Computed values

We ran HSE06 on r2SCAN geometries on an O atom (bonded to 1 In, 1 Ga and 1 Zn at 1.83 to 2.07 Å) in low-density non-crystalline InGaZnO4 (mass density 5.24 g/cm³) (defect-free, quenched sample 7) (remark: such values missed their lab check; a learned potential made the glass) and found that its C_Q(¹⁷O) is 6.00 MHz. We ran rev-vdW-DF2 on r2SCAN+rVV10 geometries on one Ni atom on free-standing monolayer GaS with one S vacancy in the upper face (remark: not checked against measurements) and found that its ΔE‡ for passage through the sheet from the most stable site is 2.65 eV. We ran ωB97M-V/SMD//B3LYP-D4 on the aqueous cleavage of the Si-H bond of SiH-H on an edge of a ten-atom cage cut from silicon and capped with H, as on a (100) face (a cluster model of silicon) by HF (3 further explicit waters, etchant at 1 mol/L, associative path) (remark: this method missed its lab check; in ωB97M-V/SMD it lies below a neighboring minimum, so is no barrier from that side) and found that its ΔG_TS1 vs. isolated reactants (Si–F bond making plus 2 H transfers, T = 25 °C) is 74.8 kJ/mol. When a vacancy of As in zinc-blende GaAs [F-43m] (charge +1, atom: Ga with 3 As at 2.50 to 2.60 Å and 1 Ga at 3.01 Å, 2.0 Å from the defect) is calculated with PBEsol ΔSCF on r2SCAN geometries (remark: such values missed their lab check, which had only other elements; one k-point can split like atoms by about 0.3 eV; less sure, as charge may have moved towards the hole), the binding-energy shift of the Ga 2p photoemission peak from its position in the defect-free material is 0.00 eV. We ran r2SCAN ΔSCF on r2SCAN+rVV10 geometries on a Hf atom (bonded to 4 Cl, and to 2 O of the surface) of intact adsorbed HfCl4 on α-SiO2(0001) (quartz) with 9.7 geminal Si–OH groups per nm² (coverage 0.70 per nm²) (remark: its lab check passed, but had no case like this; its calibration, in a metal, may not carry over; less sure for a transition metal in a compound) and found that its EB(Hf 4f7/2) (adsorbate-free surface E_vac = 0, calibrated to one experimental line) is 22.90 eV. When the aqueous cleavage of the Si-O bond of Si(OH)-O at a corner of the prism Si6O9, on the edge between its two triangles, whose other corners bear H (a cluster model of SiO2) by water (helped by H3PO4) (3 further explicit waters, etchant at 1 mol/L, associative path) is calculated with PBE0-D3(BJ)/SMD//B3LYP-D4 (remark: this method missed its lab check), the Gibbs free energy of the product complex relative to the separated reactants at 25 °C is 28.2 kJ/mol. We ran r2SCAN on a freestanding (110) thin film (t = 1.21 nm) of rhodium (Rh) [Fm-3m] (9 atomic layers, with 9.8 Cl atoms/nm² adsorbed in an ordered layer on the top face) (remark: magnetic here, unlike the bulk, perhaps spuriously; functionals differ widely on its moments) and found that its N(EF) per atom of the conductor is 1.20 states/(eV atom). When a Ga atom (bonded to 5 O; 3.95 Å from the defect) at an O vacancy holding one H (charge -1; as H on metal; the missing O was bonded to 2 In and 1 Zn; nearest metals In at 2.0 Å, Zn at 2.3 Å, In at 2.5 Å, Ga at 2.8 Å and Ga at 3.4 Å) in amorphous In-Ga-Zn oxide (In:Ga:Zn = 3:2:1) is calculated with r2SCAN (remark: not checked against measurements; a learned potential made the glass; it may ionize in a larger cell; metals trap two of the electrons, and in HSE06 such forms are almost never as stable as charge +1; without the cell's charged background, about 0.2 eV higher per unit of positive charge; with the core hole its sign may differ), the Ga 1s BE shift (initial state only) vs. mean Ga BE of the defect-free film is 0.49 eV and the initial-state ΔBE(Ga 1s) vs. the same atom without the defect is 0.18 eV. When a free-standing 0.67 nm thick (111) film of Ir [Fm-3m] (3 atomic layers, with 7.8 N atoms/nm² adsorbed in an ordered layer on the top face, 300 K, current along [10-1], by projection on atomic spheres) is calculated with r2SCAN (remark: the adsorbed layer is unstable against desorbing as molecules), the relative contribution of adsorbed nitrogen to the ballistic conductance is 2.0 %, the fraction of the ballistic conductance carried by layer 1 from the top is 26.8 %, the fraction of the ballistic conductance carried by layer 2 from the top is 35.8 % and the fraction of the ballistic conductance carried by layer 3 from the top is 35.4 %. When the surface reaction SiClF2* → SiF2* + Cl* on the Si-terminated PtSi(011) surface (axes b < a < c) is calculated with rev-vdW-DF2 (remark: not checked against measurements), the reaction energy with each species adsorbed separately is -0.30 eV. We ran RPBE on the Cl-decorated interface (11.5 Cl/nm²) between two L1_2-phase Al3Sc(111) crystals (listed from the bottom up, close-packed rows parallel, the two leads aligned) (remark: the same calculation in r2SCAN missed its lab check; an idealized interface; the parted faces rebuild; a small or negative work is unsure; a lower structure may exist) and found that its work of separation at the weakest cut is -0.09 J/m2. When the reaction CH2C(O)CHC(C)O* → CHC(O)CHC(C)O* + H* on Mo(111) is calculated with rev-vdW-DF2 (remark: not checked against measurements), the reaction energy with each species adsorbed separately is 0.12 eV. When the gas-phase dissociative ionization e⁻ + InCl(OiPr) → In(OiPr)⁺ + Cl + 2 e⁻ is calculated with ωB97M-V//ωB97X-D3(BJ) (remark: not checked against measurements), the reaction threshold energy from thermochemistry at 0 K is 10.24 eV. We ran RPBE//rev-vdW-DF2 on BHOC(CF3)(CHC(CF3)(O))* → BOC(CF3)(CHC(CF3)(O))* + H* on Cu(111) (remark: not checked against measurements) and found that its reaction energy with each species adsorbed separately is -0.78 eV. When a Ga atom (bonded to 5 O at 1.85 to 2.21 Å; 6.8 Å into the amorphous InGa3Zn2O8 from the interface) in a stack of amorphous HfO2 on amorphous InGa3Zn2O8 is calculated with PBEsol ΔSCF on HSE06 geometries (remark: atoms' shifts narrowly missed their lab check; one small model of the interface), the Ga 2p binding energy shift relative to the average inside the amorphous InGa3Zn2O8 is 0.30 eV, the Ga 2p XPS shift (initial-state part, referenced to the average peak position inside the amorphous InGa3Zn2O8 film) is 0.29 eV and the Ga 2p binding-energy shift due to final-state effects (reference: average line inside the amorphous InGa3Zn2O8 film) is 0.01 eV. When the reaction C2H2(g) → C2H2* (addition to dangling bonds; one C atom bonds to each site) at two neighbouring rebonded atoms at a step's foot (bare Si and bare Si) on otherwise H-terminated Si(001)-(2×1) with rebonded SB steps (4.73 nm² cell) is calculated with r2SCAN+rVV10, the ZPE contribution to the surface reaction barrier Ea, referenced to the adsorbed reactant is -0.04 eV, the zero-point energy correction to the transition-state energy relative to the separated reactants is 0.00 eV and the change in the product's energy relative to the separated reactants on including ZPE is 0.14 eV.